(001)-oriented La2Si3 surface (space group Imm2) by r2SCAN → surface energy σ 0.87 J/m2
(100)-oriented ordered In0.5Ga0.5F2 surface (space group Cc) by r2SCAN → surface energy σ 0.14 J/m2